According to r²SCAN, Sc10Ga3Bi3 intermetallic (P-62m, no. 189) has a states at the Fermi level per eV per atom of its element (Sc 3d) of 0.78, a states at the Fermi level per eV per atom of its element (Ga 4s) of 0.004, a states at the Fermi level per eV per atom of its element (Ga 4p) of 0.12, a states at the Fermi level per eV per atom of its element (Bi 6s) of 0.007 and a states at the Fermi level per eV per atom of its element (Bi 6p) of 0.052. At the r²SCAN level, Hf2TiCu2Zn5 intermetallic (P4/mbm, no. 127) shows a states at the Fermi level per eV per atom of its element (Hf 5d) of 0.74, a states at the Fermi level per eV per atom of its element (Ti 3d) of 0.87, a states at the Fermi level per eV per atom of its element (Cu 3d) of 0.085 and a states at the Fermi level per eV per atom of its element (Zn 3d) of 0.011.